Calculated properties

InGaAl8As10 (space group Cm), under biaxial strain of +2% in the (100) plane, other dimensions fixed / PBE / average nearest-neighbor distance: 2.511 Å / minimum first-shell coordination distance d_min of As: 2.480 Å / d_max from As to its first coordination shell: 2.674 Å
Al3Co4 (space group R-3m), in the Fe3Co4 lattice / LDA / average nearest-neighbor distance: 2.371 Å / average Al-site bond length (12 nearest neighbors): 2.386 Å
Fe3TlSe3 (space group P63/m), on the lattice of Fe3TlTe3 / PBE / average nearest-neighbor distance: 2.608 Å / average Se-site bond length (4 nearest neighbors): 2.475 Å
NbZrSnSe6, two-dimensional crystal / PBEsol / average nearest-neighbor distance: 2.620 Å / out-of-plane distance between the outermost atoms: 3.118 Å / unit-cell parameter a: 6.507 Å / average Nb-site bond length (6 nearest neighbors): 2.594 Å
Pb5Sn2S5Se2 (space group R3m), under biaxial strain of +3% in the (10-10) plane, other dimensions fixed / PBE / average nearest-neighbor distance: 2.924 Å / minimum first-shell coordination distance d_min of S: 2.907 Å / d_max from S to its first coordination shell: 3.268 Å
In5N2As3 (space group R3m), under uniaxial strain of +1.6% in the [0001] direction, other dimensions fixed / r²SCAN / average nearest-neighbor distance: 2.373 Å / minimum first-shell coordination distance d_min of In: 2.172 Å / d_max from In to its first coordination shell: 2.684 Å
ordered Ba0.5Sr0.5Al4 (space group Cmmm), under uniaxial strain of +1.6% in the [100] direction, other dimensions fixed / PBE / average nearest-neighbor distance: 2.845 Å / minimum first-shell coordination distance d_min of Sr: 3.460 Å / d_max from Sr to its first coordination shell: 3.623 Å
InGaTeSe (space group Ima2), under uniaxial strain of +2% in the [100] direction, other dimensions fixed / r²SCAN / average nearest-neighbor distance: 2.718 Å / minimum first-shell coordination distance d_min of In: 3.326 Å / d_max from In to its first coordination shell: 3.618 Å
Bi3PO7 (space group P-1), on the lattice of Bi3SbO7 / PBE / average nearest-neighbor distance: 1.917 Å / average P-site bond length (6 nearest neighbors): 1.808 Å
Lu2InGaSe6 (space group P-6m2), in the Sc2InGaSe6 lattice / PBEsol / average nearest-neighbor distance: 2.603 Å / average Lu-site bond length (6 nearest neighbors): 2.810 Å
TiTaNb4N6 (space group P3m1), sheared by +6.75% between the [0001] and [1-100] axes / PBE / average nearest-neighbor distance: 2.154 Å / minimum first-shell coordination distance d_min of N: 2.075 Å / d_max from N to its first coordination shell: 2.412 Å
Ga2NP (space group R3m), in the Al2NP lattice / PBEsol / average nearest-neighbor distance: 2.043 Å
Ta4PI (space group P4mm) / rev-vdW-DF2 (remark: doubtful) / average nearest-neighbor distance: 2.738 Å
TaMoNbWN4 (space group Pmm2), sheared by +1.5% between the [100] and [010] axes / r²SCAN / average nearest-neighbor distance: 2.185 Å / minimum first-shell coordination distance d_min of Nb: 2.204 Å / d_max from Nb to its first coordination shell: 2.240 Å
Rh3AgB4 (space group Pmm2), under uniaxial strain of +1.5% in the [001] direction, other dimensions fixed / PBE / average nearest-neighbor distance: 2.080 Å / minimum first-shell coordination distance d_min of Ag: 2.376 Å / d_max from Ag to its first coordination shell: 2.418 Å
InScGaAlO6 (space group R3), under uniaxial strain of +1.5% in the [0001] direction, other dimensions fixed / PBEsol / average nearest-neighbor distance: 1.962 Å / minimum first-shell coordination distance d_min of Ga: 1.965 Å / d_max from Ga to its first coordination shell: 2.075 Å
Pb2Zr2SSe5 (space group Amm2), in the Ba2Zr2SSe5 lattice / PBE / average nearest-neighbor distance: 2.670 Å / average Pb-site bond length (12 nearest neighbors): 3.665 Å
ZrTaC2 (space group R-3m), +3% shear strain between [1-100] and [0001] / LDA / average nearest-neighbor distance: 2.214 Å / minimum first-shell coordination distance d_min of Ta: 2.195 Å / d_max from Ta to its first coordination shell: 2.238 Å
W2Mo2S3Se5 (space group P3m1), under biaxial strain of -3% in the (0001) plane, other dimensions fixed / PBE+D3(BJ) / average nearest-neighbor distance: 2.450 Å / minimum first-shell coordination distance d_min of W: 2.395 Å / d_max from W to its first coordination shell: 2.518 Å
4H-germanium, under biaxial strain of +2.25% in the (10-10) plane, other dimensions fixed / PBEsol / average nearest-neighbor distance: 2.484 Å / minimum first-shell coordination distance d_min of Ge: 2.484 Å / d_max from Ge to its first coordination shell: 2.527 Å
In2GaAs3 (space group I-4m2), in the In2GaP3 lattice / PBE / average nearest-neighbor distance: 2.493 Å / average As-site bond length (4 nearest neighbors): 2.517 Å
3C-SiC (space group F-43m), +2% biaxial strain in the (111) plane, other dimensions held / PBEsol / average nearest-neighbor distance: 1.897 Å / minimum first-shell coordination distance d_min of C: 1.897 Å / d_max from C to its first coordination shell: 1.918 Å
Ba6GeN2Te (space group P-6m2), +1% biaxial strain in the (0001) plane, other dimensions held / PBE / average nearest-neighbor distance: 2.935 Å / minimum first-shell coordination distance d_min of N: 2.698 Å / d_max from N to its first coordination shell: 2.720 Å
CoPdCu (space group P-3m1), under biaxial strain of +1.5% in the (0001) plane, other dimensions fixed / PBEsol / average nearest-neighbor distance: 2.568 Å / minimum first-shell coordination distance d_min of Cu: 2.517 Å / d_max from Cu to its first coordination shell: 2.650 Å
In7GaTeSe7 (space group P3m1), sheared by +1.8% between the [11-20] and [0001] axes / PBE+D3(BJ) / average nearest-neighbor distance: 2.662 Å / minimum first-shell coordination distance d_min of Ga: 2.559 Å / d_max from Ga to its first coordination shell: 2.630 Å
ScPb2NbO6 (space group Pmm2), sheared by +1.5% between the [010] and [001] axes / PBE / average nearest-neighbor distance: 2.043 Å / minimum first-shell coordination distance d_min of Nb: 1.809 Å / d_max from Nb to its first coordination shell: 2.039 Å
Ta4C3N (space group Fmm2), sheared by +3.38% between the [100] and [010] axes / PBEsol / average nearest-neighbor distance: 2.205 Å / minimum first-shell coordination distance d_min of N: 2.206 Å / d_max from N to its first coordination shell: 2.273 Å
InSbTe3, sheet / PBEsol / average nearest-neighbor distance: 2.940 Å / out-of-plane distance between the outermost atoms: 7.236 Å / unit-cell parameter a: 4.196 Å / lattice constant b: 7.251 Å / average In-site bond length (6 nearest neighbors): 3.001 Å
ordered Sn0.1Si0.4Ge0.5 (space group Imm2), sheared by +1.5% between the [001] and [100] axes / PBE / average nearest-neighbor distance: 2.441 Å / minimum first-shell coordination distance d_min of Si: 2.419 Å / d_max from Si to its first coordination shell: 2.462 Å
silver chromium disulfide (space group R3m), under biaxial strain of +2% in the (0001) plane, other dimensions fixed / PBEsol / average nearest-neighbor distance: 2.401 Å / minimum first-shell coordination distance d_min of Cr: 2.381 Å / d_max from Cr to its first coordination shell: 2.434 Å
MgLu (space group Pm-3m), in the MgDy lattice / PBEsol / average nearest-neighbor distance: 3.266 Å / average Lu-site bond length (8 nearest neighbors): 3.266 Å
SbB2As3 (space group P-6m2), -1% (0001) biaxial strain / PBE+D3(BJ) (remark: doubtful: the k-mesh, or the interpolation on it, may be too coarse) / average nearest-neighbor distance: 2.189 Å / minimum first-shell coordination distance d_min of Sb: 2.632 Å / d_max from Sb to its first coordination shell: 2.632 Å